DFT results

formula & space group & system & theory & remark & result \\
\hline
monoclinic In$_{3}$SSe$_{2}$ & C2/m & neutral S-on-Se antisite defect ($\mathrm{S_{Se}}$) (site 2 of 2), 36-atom host supercell & RS-DDH & - & calculated largest energy gap near the Fermi level 1.714 eV; calculated energy of the lowest unoccupied state relative to the highest occupied state 1.714 eV \\
orthorhombic SeSnSrTe & Pmm2 & La replacing Sr ($\mathrm{La_{Sr}}$), 1 in every 8 substituted & HSE & - & calculated largest energy gap near the Fermi level 0.823 eV; calculated energy of the lowest unoccupied state relative to the highest occupied state 0.000 eV \\
trigonal CN$_{2}$Nb$_{6}$ & P312 & F replacing N ($\mathrm{F_{N}}$) (site 2 of 2), 1 in every 6 substituted & OFR2 & - & D(E) averaged from about 0.4 eV below to about 0.4 eV above E$_{F}$ 0.411 states/eV per atom \\
tetragonal Cd$_{2}$CuInS$_{4}$ & I-42m & - & GGA-PBEsol & doubtful: the gap is so narrow that the bands may be inverted & direction-averaged hole mass m$_{h}$ (harmonic mean) 0.196 m_e \\